{"compound": "one layer of pseudomorphic Au on Ru(0001)", "method": "r2SCAN+rVV10", "remark": "the added element's arrangement is assumed", "mean d-band energy of surface-layer Au relative to the Fermi energy [eV]": -4.28}